Q: What does r2SCAN give for the (010) surface of Al2Se3 (space group Cc) (ending in Al over AlSe3)?
A: The outward relaxation of surface Al atoms relative to the slab center is -0.38 Å.

Q: What does r2SCAN give for the tetragonal Co4Ga(110) surface (space group I4/m) (terminated by half a plane of Ga, with Co beneath)?
A: The outward relaxation of surface Ga atoms relative to the slab center is -0.12 Å.

Q: What does r2SCAN+rVV10 give for the monoclinic C7H9BrCuN(111) surface (space group C2/c) (terminated by H (out of CH2), with half a plane of H, HBr (out of H2Br), half a plane of C2H2, H (out of H2Br), half a plane of H, CH, 2 H, CH (out of CH2), C, 2 C, CuC, 3 H, C, N and CuCH2Br beneath)?
A: The outward relaxation of surface H atoms relative to the slab center is 0.08 Å.

Task: estimate the r2SCAN result for the dolomite calcium magnesium carbonate(0001) surface (space group R-3) (terminated by half a plane of Mg, with CO3 beneath).
Answer: outward relaxation of surface Mg atoms relative to the slab center -0.26 Å

Q: What does r2SCAN give for the tetragonal WMnIr6(201) surface (space group P4/mmm) (WMnIr6-terminated, with WMnIr6 beneath)?
A: The outward relaxation of surface Ir atoms relative to the slab center is -0.06 Å, the outward relaxation of surface W atoms relative to the slab center is -0.12 Å and the outward relaxation of surface Mn atoms relative to the slab center is 0.10 Å.

Q: What does r2SCAN give for the (001) surface of ZrPtZn5 (space group P4/mmm) (ending in half a plane of Pt over 2 Zn)?
A: The outward relaxation of surface Pt atoms relative to the slab center is -0.43 Å.

Task: estimate the r2SCAN result for the orthorhombic YIr2B2(010) surface (space group Fddd) (B-terminated, with YIr2 beneath).
Answer: outward relaxation of surface B atoms relative to the slab center -0.12 Å

Task: estimate the r2SCAN result for the orthorhombic ordered Na0.5Li1.5Ge(101) surface (space group Pnma) (Li-terminated, with Ge beneath).
Answer: outward relaxation of surface Li atoms relative to the slab center -0.20 Å